With ωB97M-V/SMD//B3LYP-D4, we obtain for the aqueous Ge(OH)<sub>2</sub>F-OGe(OH)<sub>3</sub> + HF + H<sub>3</sub>O⁺ reaction (Ge–O cleavage, GeO<sub>2</sub> cluster model) (3 more waters included explicitly, 1 mol dm⁻³ etchant with its components already associated, proceeds associatively) (remark: this method missed its lab check) an electronic energy of the reactant complex relative to the separated reactants of -67.3 kJ/mol, an electronic energy of the first transition state relative to the separated reactants (Ge-F forms) of -49.4 kJ/mol, an electronic energy of the first intermediate relative to the separated reactants (adduct) of -84.6 kJ/mol, an electronic energy of the second transition state relative to the separated reactants (H transfer) of -70.9 kJ/mol, an electronic energy of the second intermediate relative to the separated reactants (adduct) of -79.3 kJ/mol and an electronic energy of the product complex relative to the separated reactants of -89.4 kJ/mol.

With HISS, we obtain for vacant O site in amorphous InGaZnO<sub>4</sub> (3 K/ps quench) (realization no. 7 of the 168-atom cell) (remark: a learned potential made the glass; not checked against measurements) a transition level below conduction band (+2/0, between each charge's most stable site) of 0.35 eV.

Calculations on a substrate-free HfO<sub>2</sub> film with a thickness of 8 cation layers, cut parallel to the (110) plane of the polar Pca21 crystal (c is the polar axis, O adatoms bound as peroxide, 3 per 36 Å² on each surface) with r²SCAN+rVV10 (remark: not checked against measurements; the k-mesh can miss a band edge) yield an ionisation energy (face with the higher vacuum level) of 7.24 eV, an ionisation energy (face with the lower vacuum level) of 6.79 eV, an electron affinity (face with the higher vacuum level) of 4.31 eV, an electron affinity (face with the lower vacuum level) of 3.86 eV and a calculated band gap (counting any surface states) of 2.9 eV.

Calculations on the gas-phase reaction Mo(PhMe)2 → Mo(cyclo[C(CH2)CHCHCHCHCH])(PhMe) + H with a collision-limit estimate on ωB97M(2)//PBE0-D3(BJ) with Lindemann falloff (remark: not checked against measurements) yield a log10 of an upper bound on the rate constant in s⁻¹ (300 °C, in 100 Pa of N2) of -17.1.

Calculations on the reaction Ru(C2H5)Cp(CO)2* → Ru(C2H5)Cp(CO)* + CO* on Ru(0001) precovered with 3.8 NH per nm² (1.59 nm² surface supercell) with RPBE//rev-vdW-DF2 yield an energy of the transition state relative to the gas-phase reactant of 0.61 eV and an energy of the transition state less that on the clean surface, both relative to the gas of 0.90 eV.

With r²SCAN, we obtain for the antipolar Pbca phase of HfO<sub>2</sub> with La and Nb substituted on 6.25% and 6.25% of the cation sites, respectively (σ = 0, single SQS configuration, Hf<sub>28</sub>La<sub>2</sub>Nb<sub>2</sub>O<sub>64</sub>) (remark: not checked against measurements) a shortest edge of the pseudocubic cell of 5.046 Å, a middle edge of the pseudocubic cell of 5.099 Å and a longest edge of the pseudocubic cell of 5.250 Å.

Calculations on isopropoxodimethylaluminium adsorbed on clean Cu(111) (0.88 nm² surface unit cell) with r²SCAN+rVV10 yield a molecular adsorption energy (negative if bound) of -1.56 eV.

Calculations on the coincidence interface of Rh(111) with N-terminated WC-type TaN(0001) (matched at 16:13 surface cells, rotated by 13.9°, TaN strained by 1.5% and 1.5%) with GGA-PBEsol (remark: the same calculation in r2SCAN missed its lab check; an idealized interface; the parted face is only metastable) yield a work of adhesion of 2.86 J/m².

With transition-state theory on ωB97M-V//PBE0-D3(BJ), we obtain for the gas-phase reaction ZnBr2 + HF → ZnFBr + HBr (remark: not checked against measurements; the saddle lies below the separated products; the barrier from the reactants' complex may be much higher) a log10 of the rate per molecule in s⁻¹ under 100 Pa of the co-reactant (200 °C) of -1.2, a log10 of the rate per molecule in s⁻¹ under 100 Pa of the co-reactant (300 °C) of -0.3 and a log10 of the rate per molecule in s⁻¹ under 100 Pa of the co-reactant (400 °C) of 0.4.

Calculations on the aqueous cleavage of the Si-Sb bond of SiH2(OH)-SbH2 (a cluster model of antimony-doped silicon) by HF (3 additional explicit H₂O, etchant at 1 mol L⁻¹, associative reaction path) with r²SCAN-D4/SMD//B3LYP-D4 (remark: this method missed its lab check; in ωB97M-V/SMD it lies below a neighboring minimum, so is no barrier from that side) yield a Gibbs energy of the second transition state relative to the separated reactants (Si-Sb breaks, 25 °C) of 46.2 kJ/mol and a Gibbs energy of the third transition state relative to the separated reactants (H transfer, 25 °C) of 23.0 kJ/mol.

With r²SCAN+rVV10, we obtain for a free-standing (100) film of 6 cation layers cut from polar orthorhombic (Pca21) ZrO2 (polar axis c, with 2 H2O taken up on each face per 26 Å² cell) (remark: this method missed its lab check) a surface energy (mean of both faces, relative to the crystal and free H2O at 0 K) of -0.1 J/m2 and an energy change from the bare film (per H2O taken up, negative if favorable) of -1.490 eV.

Calculations on interstitial Fe in MgO [Fm-3m] (charge +2, 4 unpaired electrons, no free-carrier scattering, 1e20 defects/cm³) with r²SCAN + T-matrix and Boltzmann transport (remark: this method missed its lab check on dopants that give free carriers; the defect's scattering is probably a little low; leaves out scattering by the defect's spin or reorientation; rough, as an atom is too loosely held to be harmonic) yield a mean phonon-defect scattering rate from the force-constant change alone (2 THz) of 280 ns⁻¹, a mean phonon-defect scattering rate from the force-constant change alone (3 THz) of 350 ns⁻¹, a mean phonon-defect scattering rate from the force-constant change alone (4 THz) of 240 ns⁻¹, a mean phonon-defect scattering rate from the force-constant change alone (6 THz) of 260 ns⁻¹, a mean phonon-defect scattering rate from the force-constant change alone (8 THz) of 240 ns⁻¹ and a mean phonon-defect scattering rate from the force-constant change alone (12 THz) of 300 ns⁻¹.

With r²SCAN-D4//PBE0-D3(BJ), we obtain for the gas-phase reaction CH3C(O)CHCCH2 → CH3CO + CH2CCH (remark: not checked against measurements) a reaction enthalpy at 298 K of 301.5 kJ/mol.

Calculations on a Si atom (in H7HfIN3Si; bonded to 2 H, N and I) of the adsorbed product of the step Hf-N-H* + SiH2I2 → Hf-N-SiH2I* + HI (earlier: HfCl4 binds at N-H and loses Cl as HCl, then NH3 replaces the grafted group's Cl with NH2, releasing HCl (three times)) on β-Si<sub>3</sub>N<sub>4</sub>(0001) surface with 6.0 NH<sub>2</sub> and 6.0 NH groups per nm² (areal coverage of 0.67 per square nanometer) with r²SCAN ΔSCF on r²SCAN+rVV10 geometries (remark: its lab check passed, but had no case like this; the product may have lower forms) yield a core-level Si 2p3/2 binding energy (from the vacuum level of the adsorbate-free surface, calibrated to one measured line) of 104.98 eV, a core-level Si 2p3/2 binding-energy shift (relative to the substrate's own line) of 0.31 eV, an initial-state part of the Si 2p3/2 shift (relative to the substrate's own line) of 0.05 eV and a final-state (screening) part of the Si 2p3/2 shift (relative to the substrate's own line) of 0.26 eV.

Calculations on oxygen vacancy in amorphous In–Ga–Zn–O (In:Ga:Zn = 1:3:2) (mean of the samples) with HSE06 + transition-state theory with r²SCAN prefactors (remark: a learned potential made the glass; not checked against measurements) yield an activation energy of the defect's diffusivity (charge +2, 100 to 400 °C) of 1.57 eV.

With rev-vdW-DF2, we obtain for the loss of one H atom from adsorbed Si<sub>2</sub>H<sub>6</sub> to the Rh(111) surface, leaving SiH<sub>3</sub>SiH<sub>2</sub>* and H*, at a chlorine precoverage of 6.0 atoms per nm² (1.01 nm² surface supercell) (remark: not checked against measurements; it may split as it lands; a bond is so stretched that an adsorbate may be little more than its pieces; an adsorbed state may be short-lived) a reaction energy (each species adsorbed separately) of -3.01 eV.

With r²SCAN+rVV10, we obtain for the reaction Ru(EtCp)(NC4H4) → C11H12NRu* + H* (by C-H scission; Ru(EtCp)(NC4H4) = (ethylcyclopentadienyl)(pyrrolyl)ruthenium) on clean W(110) (1.13 nm² surface unit cell) (remark: not checked against measurements) a reaction energy (from the separated reactants to the adsorbed products) of -4.96 eV.

With r²SCAN + Landauer transport, we obtain for Cl at the Σ9 (114)[1-10] symmetric tilt grain boundary in bcc Mo (interstitial, 2.37 solute atoms per nm²) (remark: this method missed its lab check on pure metals' clean boundaries) a specific resistance added to the clean boundary's of 0.186 fΩ m², a specific resistance of 1.08 fΩ m², a mean electron reflection probability of 57.0 % and a Landauer conductance per area of 0.5290 ×10¹⁵ S/m².

Calculations on SiH<sub>3</sub>I* → SiH<sub>3</sub>* + I* on Si-terminated C54-TiSi<sub>2</sub>(111) (15.4 preadsorbed Si/nm²) (1.36 nm² surface supercell) with RPBE//rev-vdW-DF2 (remark: the surface itself rearranges; the layer is metastable; the reactant is unbound in this method, so this means little) yield an activation barrier from the adsorbed reactant of 0.44 eV.

Calculations on an H atom (neighbours Zn at 1.69 Å (which has 3 O), Zn at 1.96 Å (4 O); nearest O at 2.34 and 2.52 Å) with the most spin in its sphere at an O vacancy holding two H (charge +1; as two H on metals; the missing O was bonded to 2 In, 1 Ga and 1 Zn; nearest metals In at 2.1 Å, In at 2.1 Å, Ga at 2.3 Å, Zn at 2.8 Å and Ga at 3.3 Å) in amorphous In-Ga-Zn-O (In:Ga:Zn = 3:1:2) with HSE06 on r²SCAN geometries (remark: a learned potential made the glass; this form is never the stable one in HSE06) yield an isotropic ¹H hyperfine coupling of 919 MHz, a principal ¹H hyperfine value (smallest in size) of 917 MHz, a principal ¹H hyperfine value (middle in size) of 918 MHz and a principal ¹H hyperfine value (largest in size) of 920 MHz.

With GGA-PBEsol, we obtain for polar orthorhombic (Pca21) Hf<sub>0.5</sub>Zr<sub>0.5</sub>O<sub>2</sub> with Y on 6.25% of the cation sites and compensating vacancies on 1.56% of the O sites (uniform switching through the tetragonal structure, (111) film, ε<sub>biax</sub> = -3%, one quasirandom Hf<sub>15</sub>Zr<sub>15</sub>Y<sub>2</sub>O<sub>63</sub> cell) (remark: not checked against measurements) a switching barrier of 31.5 meV per formula unit, an energy of the reversed state relative to the start, with the dopants left in place of 18.8 meV per formula unit and a spontaneous polarization (half the charge switched along c) of 52.3 μC/cm².

With r²SCAN, we obtain for Zr_In at the (110) APB in InAs [F-43m, No. 216] (with an in-plane translation away from the ideal structure, q = +1) (remark: not checked against measurements; the reference site may not be converged) a segregation energy (on the site nearest the fault plane, negative if bound) of 0.822 eV and a segregation energy (on the lowest site near the fault, negative if bound) of 0.011 eV.

With binary-encounter-Bethe (BEB) theory on Hartree-Fock orbitals with an ωB97M-V threshold, we obtain for gaseous AlMe2(AsH3) (name: (arsine)dimethylaluminium) (remark: not checked against measurements) a total electron-impact ionization cross section at 8 eV of 0.818 Å², a total electron-impact ionization cross section at 10 eV of 1.47 Å², a total electron-impact ionization cross section at 12 eV of 2.32 Å², a total electron-impact ionization cross section at 15 eV of 3.93 Å², a total electron-impact ionization cross section at 20 eV of 7.65 Å² and a total electron-impact ionization cross section at 30 eV of 12.1 Å².

Calculations on AlMe3 adsorbed on amorphous SiO2 with 4.1 F per nm² (coverage 0.69 × 10¹⁴ cm⁻², molecular state) with r²SCAN+rVV10 (remark: not checked against measurements; one small patch, and a learned potential made the glass; the surface is metastable, as it has a lower form; at best metastable, as a reacted form is lower in r2SCAN+rVV10) yield an adsorption energy (against half a free Al2Me6 molecule) of -0.03 eV.

With LAK on r²SCAN geometries, we obtain for a Zn atom (bonded to 4 O at 1.89 to 2.06 Å) in amorphous In-Ga-Zn oxide (In:Ga:Zn = 10:1:1) (defect-free, quenched sample 3) (remark: such values missed their lab check; a learned potential made the glass) a quadrupole coupling C_Q of ⁶⁷Zn of 22.4 MHz.

Calculations on the (101) surface of tetragonal (P42/nmc) Hf0.5Zr0.5O2 (indexed on the primitive cell, with water at a chemical potential of -1.5 eV from a free molecule's energy at 0 K, lowest termination found) with r²SCAN+rVV10 (remark: not checked against measurements) yield a water coverage of 2.2 H2O per nm².

Calculations on an As dangling bond (backed by two Ga) near the interface of Al2O3 on As-terminated GaAs(001) (0.7 Å into the GaAs from interface 1, the upper As-terminated (001) face of GaAs against Al2O3, total charge 0, reaction: As• + H2 → As-H + H) with r²SCAN (remark: one path at one site in one model; a route with other bond changes is lower; the released atom ends up bonded, not free; not checked against measurements) yield a forward barrier of 0.45 eV.

With optB88-vdW//rev-vdW-DF2, we obtain for the loss of one N atom from adsorbed CH<sub>2</sub>N to the Ni/Si-terminated NiSi(111) surface, leaving CH<sub>2</sub>* and N* (remark: the same calculation in rev-vdW-DF2 missed its lab check) an activation barrier from the adsorbed reactant of 1.51 eV.

Calculations on atomic I adlayer on Ir(111) (1.03 nm² surface supercell) with optB88-vdW//rev-vdW-DF2 yield a mean formation energy per adsorbate (1.0 per nm², against I2(g)) of -1.92 eV, a mean formation energy per adsorbate (1.9 per nm², against I2(g)) of -1.88 eV, a mean formation energy per adsorbate (2.9 per nm², against I2(g)) of -1.84 eV, a mean formation energy per adsorbate (3.9 per nm², against I2(g)) of -1.81 eV, a mean formation energy per adsorbate (4.8 per nm², against I2(g)) of -1.74 eV and a mean formation energy per adsorbate (5.8 per nm², against I2(g)) of -1.65 eV.

With DLPNO-CCSD(T)/CBS//B3LYP-D4 plus ωB97M-V/SMD solvation with no outer waters, we obtain for the aqueous half-reaction [Au(OH)3(H2O)] + 2 H⁺ + 2 e⁻ ⇌ [Au(OH)(H2O)] + 2 H2O (remark: the same calculation in ωB97M-V/SMD missed its lab check; the method's mean absolute error on like measurements is 0.29 V) a standard reduction potential vs SHE of 1.35 V.

Calculations on the band of the antisymmetric deformation of CH3 bonded to Si (6 modes per cell) at the reacting site after the step C-H* + SiMe3(NMe2) → C-SiMe3* + HNMe2 on diamond(111) with one C–H bond at each surface C atom (0.9 nm² supercell) with r²SCAN+rVV10 (remark: not checked against measurements; the product may have lower forms) yield an infrared intensity (per cell, field normal to the surface) of 5.0 km/mol.

Calculations on an Y<sub>Sn</sub> center in rutile SnO<sub>2</sub> [P4<sub>2</sub>/mnm, No. 136] (charge state -1, free-carrier scattering neglected, defect concentration 1 × 10²⁰ cm⁻³, directionally averaged) with r²SCAN + T-matrix and Boltzmann transport (remark: this method missed its lab check on dopants that give free carriers; the defect's scattering is probably a little low) yield a reduction of the lattice thermal conductivity at 300 K of 15 % and an added thermal resistivity at 300 K of 3.7 m K/kW.